{"compound": "bare Co(0001)", "system": "surface Co atom (bonded to 9 Co, and to Cl of the adsorbate; 0.2 Å above the adsorbate-free surface's top heavy atom; one of 3 alike) beside intact adsorbed AlCl3, coverage 1.19 per nm²", "method": "RPBE ΔSCF on r²SCAN+rVV10 geometries", "remark": "its lab check passed, but had no case like this; its calibration, in a metal, may not carry over; at best metastable, as a reacted form is lower; about the mean of a spin-split line", "core-level Co 2p3/2 binding energy (from the Fermi level, calibrated to one measured line) [eV]": 778.09}